{"compound": "tetragonal Zr4N3", "space_group": "I4/mmm, No. 139", "method": "r2SCAN", "hyperbolic spectral bandwidth Δ(ħω) [eV]": 0.00, "average imaginary part of the interband relative permittivity (800–2500 nm)": 37}